First-principles data

Q: What does DFT-HSE06 give for O on C's site with added H near the interface of nitrided SiO2 on the polar faces of 4H-SiC (0.9 Å into the 4H-SiC from interface 1, the Si face, (0001), of 4H-SiC against nitrided SiO2) (remark: one site in one model; this method missed its lab check)?
A: The E$_t$ − E$_v$ (+3/+1), 4H-SiC is 0.71 eV and the E$_t$ − E$_v$ (+1/-1), 4H-SiC is 2.76 eV.

Task: estimate the DFT-r2SCAN result for interstitial carbon near the 4H-SiC(0001)/Al$_2$O$_3$ interface (0.6 Å into the amorphous Al2O3 from interface 2, the C face, (000-1), of 4H-SiC against Al2O3, bonded to 1 C + 1 O at charge +2, bonded to 1 Al + 1 C + 1 O at charge -4) (remark: one site in one model; one charge is only metastable; the glass itself may hold the carrier; includes a wider rearrangement of the stack; the same calculation in HSE06 missed its lab check).
Answer: E$_t$ − E$_v$ (0/-1), 4H-SiC 2.45 eV